Simulation summary

## S2 Se3 Sn2 Te1 Ti1 (Cm)
rev-vdW-DF2 results
volume: 25.2 Å³ per atom

## Co1 Fe4 (Fmmm)
r2SCAN+rVV10 results
net moment: 2.49 μB per atom

## RbZn4P3 (R-3m), C substituting for P (4-fold site), 1 in 12
DD-r2SCANH results
theoretical gap between filled and empty levels: 0.000 eV

## Se6 Ta1 Te2 W3 (P-6m2)
DFT-r2SCAN results
density of states within about 0.4 eV of the Fermi level: 0.212 states/eV per atom

## TaW7 (P-4m2), Zr substituting for Ta, 1 in 4
DFT-HSE06 results
density of states within about 0.4 eV of the Fermi level: 0.437 states/eV per atom

## TaFeGa5 (P4/mmm)
DFT-PBEsol results
density of states within about 0.4 eV of the Fermi level: 0.524 states/eV per atom

## NbW2Mo (F-43m), (110) surface, 4.5 Å film
r2SCAN+SOC results
remark: doubtful
density of states within about 0.2 eV of the Fermi level: 0.845 states/eV per atom

## C1 Ge10 Si5 (P1), neutral Si vacancy defect (site 3 of 5), pure-element reservoirs, 32-atom supercell
PET-OMat-S (machine-learned potential) results
defect formation energy: 2.06 eV

## Ta2S, Cl substituting for S in a sheet, 1 in 8
DFT-r2SCAN results
remark: doubtful
work function: 4.55 eV

## Al2 In3 P5 (C2/m), substitutional Zn on the Al site, 1 out of 6
DFT-HSE06 results
density of states within about 0.4 eV of the Fermi level: 0.373 states/eV per atom

## Au5 Lu3 (P-62m)
OFR2 results
volume: 20.5 Å³ per atom

## Mn3 Ti2 W1 (P4/mmm), neutral Mn vacancy defect (8-fold site), 24-atom supercell
DFT-r2SCAN results
density of states within about 0.4 eV of the Fermi level: 0.576 states/eV per atom
spin polarisation near the Fermi level: -31.04 %
net spin moment of the cell: 1.634 μB
largest spin moment on one atom: 2.612 μB

## Al2 In1 N1 P2 (I-4m2), substitutional C on the N site, 1 out of 5
r2SCAN+D3(BJ)-ATM results
net spin moment of the cell: 1 μB
largest spin moment on one atom: 0.530 μB

## (100)-oriented Cd1 Hg2 Se1 Te2 surface (Imm2), t_film = 6.8 Å
DFT-r2SCAN results
theoretical smallest direct gap: 0.972 eV

## Mo1 Nb2 Ru1 (P4/mmm), neutral Mo on the Ru site, 32-atom supercell
vdW-DF3-opt1 results
density of states within about 0.4 eV of the Fermi level: 0.551 states/eV per atom

## Nb2CP (P63/mmc), As substituting for P, 12.5% As
DFT-r2SCAN results
lattice constant a: 3.312 Å
lattice constant c: 11.56 Å
mean distance from the doped site to its 6 nearest neighbours: 2.627 Å
change in volume per atom: 0.645 %

## (010)-oriented Ga2 Ge4 La3 surface (C2/m), t_film = 8.5 Å
DFT-r2SCAN results
density of states within about 0.2 eV of the Fermi level: 0.407 states/eV per atom

## Ge2 Mg2 P3 Sb1 (C2)
DFT-HSE06 results
hole mass (harmonic mean over directions): 0.261 m_e

## Co1 Fe1 Ni5 Pd4 (Cm)
DFT-PBEsol results
density of states within about 0.4 eV of the Fermi level: 1.132 states/eV per atom
spin polarisation near the Fermi level: -56.70 %
largest spin moment on one atom: 2.922 μB
energy of mixing from Co2Pd4Ni5 and Fe2Pd4Ni5 in the C2/m structure: -2.603 meV/atom

## Cu2 Ga1 Y4 Zn1 (R-3m), neutral Zn on the Y site (next to 4 Cu, 3 Ga and 1 Zn), pure-element reservoirs, 32-atom supercell
DFT-HSE06 results
remark: doubtful: it includes the strain energy of another functional's geometry
defect formation energy: 1.00 eV

## C2 Ga1 Ge1 Mo4 (P-6m2)
HISS results
density of states within about 0.2 eV of the Fermi level: 0.393 states/eV per atom

## Ga3 Hf2 Ni3 Zr1 (Amm2)
DFT-r2SCAN results
volume: 15.2 Å³ per atom

## Cd2 Mg1 S3, film with its surfaces parallel to the (10-10) planes, around 10 Å thick, {211} surface in the parent cubic setting, substitutional Hg on the outermost Cd sites
DFT-PBEsol results
mean distance to the nearest neighbour: 2.498 Å
height between the outermost atoms: 8.478 Å
distance from a replaced site to the nearest atom of the rest of the film: 2.458 Å

## (11-20)-oriented Al1 N1 Ta1 Ti1 surface (P-6m2), t_film = 7.5 Å
r2SCAN+SOC results
density of states within about 0.2 eV of the Fermi level: 0.600 states/eV per atom